With PBEsol, we obtain for MoNiSi4 [R-3m] (at 2.5 GPa) a length of lattice vector a of 3.673 Å, a unit-cell parameter c of 21.60 Å, a density of 5.270 g cm⁻³, a mean nearest-neighbour (NN) spacing of 2.324 Å and a mean Mo-site bond distance (CN = 8) of 2.545 Å.